MoW3Se7Te (space group P3m1, #156) by LDA → hole eff. mass (directional harmonic avg.) 1.313 m₀
Cd2Mg2SeTe3 (space group P3m1, #156) by SevenNet-l3i5 (machine-learned potential) → enthalpy of formation -0.7 eV atom⁻¹
RuRh2Al3 (space group P-3m1, #164), lattice parameters set to RuNi2Al3 values by HISS → computed VBM–CBM gap 0.0 eV
Pb4S3Te (space group C2/m), +1.5% uniaxial strain along [100] by HSE06 → distance from tellurium to the furthest atom in its first coordination sphere 3.201 Å, mean transverse normal strain -0.502 %
TiMnAu6 (space group C2/m, #12) by r2SCAN → bulk modulus B 151 GPa
BaLaFeSnO6 (space group Pc, #7), FM by r2SCAN → average volume per atom 13 Å³/atom
TiPdPb (space group F-43m, #216) by EAM (force field) (remark: without LO-TO splitting) → maximum zone-center phonon frequency (no LO-TO splitting) 163 cm^-1
ScPd6Te (space group P4/mmm, #123) by r2SCAN+SOC → density of states within about 0.2 eV of the Fermi energy 0.545 states/eV per atom
Ba2AgAu4Sb3 (space group P-4m2), +1.5% uniaxial strain along [110] by HSE06 → computed VBM–CBM gap 0.0 eV
ErFe2C2 (space group Fddd, #70) by PBE → enthalpy of formation -0.3 eV atom⁻¹
NaBi2 (space group Fd-3m, #227) by LDA (remark: doubtful: the k-mesh, or the interpolation on it, may be too coarse) → density of states within about 0.2 eV of the Fermi energy 0.313 states/eV per atom
InAl4P4Sb (space group R3m), +1% biaxial strain in the (0001) plane by SCAN → hole eff. mass (directional harmonic avg.) 0.282 m₀
C8H10P2 (space group P21/c, #14) by PBEsol+D3(BJ) (remark: doubtful) → hole eff. mass (directional harmonic avg.) 3.704 m₀
NiMg3 (space group Pm-3m, #221) by PBEsol → enthalpy of formation 0.0 eV atom⁻¹
LaTiP2 (space group R-3m, #166) by PBEsol (remark: without LO-TO splitting) → maximum zone-center phonon frequency (no LO-TO splitting) 328 cm^-1
BaZrTi2O7 (space group C2, #5) by PBEsol → enthalpy of formation -3.2 eV atom⁻¹